GGA-PBEsol run on Al2PAs (I-42d) finished: lowest zone-center optical phonon frequency (negative if imaginary) = 105.6 cm-1
MACE-MPA-0 (machine-learned potential) run on Rh4Co5 (I4/mmm) finished: lowest zone-center optical phonon frequency (negative if imaginary) = 108.7 cm-1
EAM (force field) run on Al4 Cu1 Ti5 (P4/mmm) finished: lowest zone-center optical phonon frequency (negative if imaginary) = 42.79 cm-1
GGA-PBEsol run on Co2 Ni1 Pd1 (I4̄m2) finished: lowest zone-center optical phonon frequency (negative if imaginary) = 157.3 cm-1
PET-OMat-S (machine-learned potential) run on C1 Hf1 N2 Nb2 (I4mm) finished: lowest zone-center optical phonon frequency (negative if imaginary) = 119.0 cm-1
GGA-PBEsol run on Co5 Fe1 Mn6 (Immm) finished: lowest zone-center optical phonon frequency (negative if imaginary) = 149.9 cm-1
r²SCAN run on Co4NiIn5 (P4/mmm) (remark: doubtful) finished: lowest zone-center optical phonon frequency (negative if imaginary) = 58.82 cm-1
GGA-PBEsol run on Ge1 In2 S1 Te2 (P3m1) finished: lowest zone-center optical phonon frequency (negative if imaginary) = 56.06 cm-1
GGA-PBEsol run on Pd1 Rh1 Sc2 (P4/mmm) finished: lowest zone-center optical phonon frequency (negative if imaginary) = 100.5 cm-1
SevenNet-l3i5+D3(BJ) (machine-learned potential) run on Ag2 Hg1 S3 Sn1 Te1 (Cm) finished: lowest zone-center optical phonon frequency (negative if imaginary) = 14.24 cm-1
GGA-PBEsol run on Mg3 Rh2 Zn4 (C2/m) finished: lowest zone-center optical phonon frequency (negative if imaginary) = 89.68 cm-1
PET-OMat-S (machine-learned potential) run on In2B2PAs3 (Cm) finished: lowest zone-center optical phonon frequency (negative if imaginary) = 36.10 cm-1
GGA-PBEsol run on Fe1 In1 Ti2 (P4/mmm) finished: lowest zone-center optical phonon frequency (negative if imaginary) = 92.90 cm-1
GGA-PBEsol run on Au1 S4 V2 (Imm2) finished: lowest zone-center optical phonon frequency (negative if imaginary) = 68.63 cm-1
GGA-PBEsol run on Bi1 La1 Ni1 (F4̄3m) finished: lowest zone-center optical phonon frequency (negative if imaginary) = 119.4 cm-1
MACE-MPA-0 (machine-learned potential) run on Mg2Y3Sc (P4/mmm) finished: lowest zone-center optical phonon frequency (negative if imaginary) = 69.09 cm-1